Calculated properties

Task: estimate the LAK on r²SCAN geometries result for an O atom (bonded to 1 In and 2 Ga; 3.90 Å from the defect) at an O vacancy holding one H (charge -1; as H on metal; the missing O was bonded to 1 In and 3 Zn; nearest metals In at 1.6 Å, In at 1.8 Å, Zn at 2.0 Å, Zn at 3.6 Å and In at 3.9 Å) in a-InGaZnO<sub>4</sub> model prepared by cooling at 270 K/ps (remark: such values missed their lab check; a learned potential made the glass; metals trap two of the electrons, and in HSE06 such forms are almost never as stable as charge +1; includes a lasting rearrangement of the glass).
Answer: C_Q (e²qQ/h) of ¹⁷O 5.15 MHz